Relaxed structures from a DFT study of the reaction N-H* + Zr(OMe)4 → N-Zr(OMe)3* + MeOH (first ligand exchange) on β-Si3N4(0001) with 6.0 NH2 and 6.0 NH per nm²

They can include metastable forms, forms that only their symmetry keeps from distorting, and reference structures, such as a clean host or a free molecule. Many lattices were held, and may come from another functional. Learned potentials proposed many of the starting structures, and made any amorphous part.

A slab (3 C, 53 H, 69 N, 3 O, 45 Si and 1 Zr atoms), relaxed in r2SCAN+rVV10 with the first 60 atoms held:
174
Lattice="13.1581 0 0 -6.5791 11.3953 0 0 0 27.5" pbc="T T F"
H 10.907 0.976 6
H 6.859 1.361 6
H 1.971 1.461 6
H 4.328 4.775 6
H 0.28 5.159 6
H 8.55 5.26 6
H -2.251 8.573 6
H 6.859 8.958 6
H 1.971 9.058 6
H 4.546 1.866 6.36
H -0.657 2.727 6.36
H 9.268 3.005 6.359
H -2.033 5.664 6.36
H 5.922 6.525 6.36
H 2.69 6.803 6.359
H 4.546 9.463 6.36
H -0.657 10.323 6.36
H -3.89 10.602 6.359
N 8.772 0 7.197
Si 10.487 0.212 7.197
Si 7.731 1.378 7.197
Si 1.52 2.207 7.197
N -0.203 2.392 7.197
N 4.609 2.426 7.197
N 8.752 2.779 7.197
N 2.193 3.798 7.197
Si 3.908 4.011 7.197
Si 1.152 5.177 7.197
Si 8.099 6.006 7.197
N -1.97 6.225 7.197
N 6.376 6.19 7.197
N 2.173 6.577 7.197
N -4.386 7.597 7.197
Si -2.672 7.809 7.197
Si 7.731 8.975 7.197
Si 1.52 9.804 7.197
N -0.203 9.989 7.197
N 4.609 10.023 7.197
N -4.406 10.375 7.197
N 4.386 0 8.649
N 10.985 1.02 8.649
N 1.97 1.372 8.649
N 6.782 1.406 8.649
Si 5.059 1.591 8.649
Si -1.152 2.42 8.649
Si 9.251 3.586 8.649
N -2.193 3.798 8.649
N 4.406 4.818 8.649
N 0.203 5.205 8.649
N 8.549 5.171 8.649
Si -1.52 5.39 8.649
Si 5.427 6.218 8.649
Si 2.672 7.384 8.649
N 4.386 7.597 8.649
N -2.173 8.617 8.649
N 1.97 8.969 8.649
N 6.782 9.003 8.649
Si 5.059 9.188 8.649
Si -1.152 10.017 8.649
Si -3.908 11.183 8.649
N 8.773 -0.001 10.132
Si 10.494 0.2 10.104
Si 7.739 1.389 10.101
Si 1.504 2.207 10.102
N -0.22 2.393 10.095
N 4.617 2.413 10.094
N 8.761 2.791 10.094
N 2.192 3.798 10.133
Si 3.913 3.998 10.101
Si 1.159 5.188 10.101
Si 8.085 6.006 10.102
N -1.962 6.212 10.094
N 6.361 6.188 10.094
N 2.182 6.588 10.093
N -4.386 7.597 10.132
Si -2.665 7.798 10.102
Si 7.738 8.987 10.101
Si 1.505 9.804 10.102
N -0.22 9.99 10.094
N 4.618 10.009 10.093
N -4.399 10.39 10.094
N 4.384 0.004 11.645
N 10.995 0.999 11.56
N 1.944 1.375 11.558
N 6.795 1.422 11.554
Si 5.076 1.589 11.556
Si -1.164 2.408 11.556
Si 9.249 3.6 11.554
N -2.191 3.8 11.647
N 4.411 4.799 11.556
N 0.216 5.22 11.556
N 8.531 5.172 11.556
Si -1.504 5.387 11.555
Si 5.417 6.204 11.556
Si 2.668 7.399 11.554
N 4.387 7.593 11.645
N -2.168 8.601 11.555
N 1.947 8.968 11.554
N 6.795 9.015 11.554
Si 5.075 9.18 11.553
Si -1.166 10.009 11.555
Si -3.913 11.2 11.555
N -0.164 2.435 12.946
N 4.557 2.452 12.937
N 8.765 2.714 12.933
N 6.422 6.218 12.939
N -2.018 6.251 12.937
N 2.179 6.523 12.938
N -0.163 10.024 12.936
N 4.555 10.037 12.929
N -4.403 10.321 12.936
Si 10.479 0.219 13.027
Si 7.723 1.358 13.018
Si 1.534 2.209 13.021
Si 3.895 4.024 13.018
Si 1.146 5.164 13.017
Si 8.117 6.007 13.017
Si -2.682 7.825 13.018
Si 7.724 8.961 13.016
Si 1.53 9.803 13.015
N 2.191 3.799 13.184
N -4.385 7.596 13.182
N 2.191 11.388 13.174
H 4.144 1.817 13.622
H 9.507 2.689 13.63
H -0.473 3.162 13.596
H -2.442 5.617 13.615
H 2.941 6.468 13.615
H 6.091 6.911 13.612
H 4.152 9.406 13.622
H -3.647 10.279 13.621
H -0.492 10.714 13.614
N 6.73 1.302 14.424
N 2.093 1.373 14.426
H 11.874 1.431 14.385
N 4.338 4.933 14.424
N 0.139 5.093 14.422
N 8.678 5.164 14.421
N -2.237 8.726 14.425
N 6.728 8.887 14.422
N 2.072 8.968 14.428
N 10.946 1.008 14.484
H 6.063 2.053 14.542
H 8.35 4.215 14.547
H 5.323 5.136 14.541
H -0.53 5.841 14.549
H 1.772 8.007 14.532
H -1.255 8.938 14.543
H 1.771 0.422 14.554
H 6.055 9.624 14.585
H 7.268 1.131 15.268
H 2.01 1.906 15.282
H 3.927 4.589 15.282
H 0.635 4.886 15.279
H 8.624 5.69 15.283
H -2.653 8.393 15.285
H 7.222 8.651 15.273
H 1.938 9.493 15.284
H 4.4 8.005 15.729
Zr 10.446 0.311 16.364
O 4.447 9.874 16.594
H 0.052 10.778 16.563
O 8.509 0.217 16.684
C 4.491 8.479 16.712
H 5.44 8.166 17.164
H 3.671 8.122 17.35
C 0.836 10.987 17.303
O 11.353 1.475 17.611
H 1.133 10.039 17.771
H 6.987 0.238 18.078
H -0.287 2.714 18.224
C -1.205 2.248 18.604
H 11.277 3.046 18.933
H 12.213 1.633 19.474
